Task: estimate the dielectric-dependent range-separated hybrid r²SCAN result for substitutional O on the S site in freestanding 1T-PtS2 monolayer (remark: the defect holds the carrier little better than the perfect sheet does; such values missed their lab check).
Answer: (0/-1) thermodynamic transition level above the valence band edge 2.98 eV, (0/-1) thermodynamic transition level below the conduction band edge 0.18 eV and ε(0/-1) − E_vac -4.28 eV

Task: estimate the r²SCAN+rVV10 result for AlF3 on hydroxylated α-Al2O3(0001) with 15.3 bridging OH per nm² (coverage 0.73 per nm², intact).
Answer: deformation energy of the surface 0.58 eV, molecular deformation energy on adsorption 0.70 eV, interaction energy between the deformed adsorbate and the deformed surface -4.16 eV, nonlocal dispersion contribution to the adsorption energy -0.24 eV, change in zero-point energy upon adsorption 0.04 eV and top harmonic vibrational wavenumber of the adsorbate 837 cm⁻¹

Task: estimate the HSE06 (partly with r²SCAN force constants) + T-matrix and Boltzmann transport result for the point defect B_{i} in β-trisilicon tetranitride (charge +1, no free-carrier scattering, 1e20 defects/cm³, averaged over directions) (remark: the same calculation in r2SCAN missed its lab check on dopants that give free carriers; the defect's scattering is probably a little low; this method makes the pure crystal's conductivity far too high).
Answer: κ_ph at 300 K for a 20 nm phonon-boundary scattering length 18.7 W m⁻¹ K⁻¹, κ_ph at 300 K for a 100 nm phonon-boundary scattering length 37.9 W m⁻¹ K⁻¹ and κ_ph at 300 K for a 1000 nm phonon-boundary scattering length 69.9 W m⁻¹ K⁻¹

Task: estimate the r²SCAN+rVV10 result for a free-standing (010) film of 4 cation layers cut from polar orthorhombic (Pca21) HfO2 (polar axis c, bare) (remark: not checked against measurements; it may have no barrier to the lower form; only metastable).
Answer: effective coordination number (ECN) in cation layer 1 from the surface, top and bottom averaged 5.4 and effective coordination number (ECN) in cation layer 2 from the surface, top and bottom averaged 6.9

Task: estimate the DFT (PBEsol) result for polar orthorhombic (Pca21) ZrO2 with N on 3.12% of the anion sites and compensating vacancies on 1.56% of the O sites (stress-free, Zr32O61N2 cell, single domain, axis 1 the long one and 3 along the polarization as counted from fluorite) (remark: not checked against measurements).
Answer: elastic stiffness coefficient c44 (Voigt notation) 77 GPa, elastic stiffness coefficient c55 (Voigt notation) 79 GPa and elastic stiffness coefficient c66 (Voigt notation) 111 GPa

Task: estimate the r²SCAN + Boltzmann transport result for intermetallic Nb3Be2 (space group P4/mbm) (remark: this method missed its lab check; the mean free path is too short for Boltzmann transport to be reliable).
Answer: electron mean free path λ along a at 295 K, from the ρλ product and the phonon-limited resistivity 2.22 nm, electron mean free path λ along c at 295 K, from the ρλ product and the phonon-limited resistivity 2.58 nm, current-weighted average electronic mean free path in the a direction at 295 K 2.57 nm and current-weighted average electronic mean free path in the c direction at 295 K 2.89 nm

Task: estimate the r2SCAN meta-GGA result for an O atom (bonded to 3 In and 1 Ga at 1.94 to 2.24 Å) in amorphous phase of InGaZnO4 (3 K/ps quench) (defect-free, quenched sample 4) (remark: such values missed their lab check; a learned potential made the glass).
Answer: ¹⁷O quadrupolar coupling constant C_Q 1.38 MHz and quadrupolar asymmetry parameter η_Q 0.23

Task: estimate the r²SCAN+SOC + Boltzmann transport with a constant relaxation time result for RhB (space group P63/mmc) (r2SCAN structure) (remark: the same calculation in r2SCAN missed its lab check on Hall coefficients for a constant mean free path; a component's sign depends on the scattering that is assumed).
Answer: ordinary low-field Hall coefficient R_H for B ∥ a at 295 K (negative for electrons) 3.08 ×10⁻¹⁰ m³/C, ordinary part of the weak-field Hall coefficient at 295 K for H//c (R_H < 0 if electron-like) 0.635 ×10⁻¹⁰ m³/C and directionally averaged low-field Hall coefficient R_0 at T = 295 K 2.27 ×10⁻¹⁰ m³/C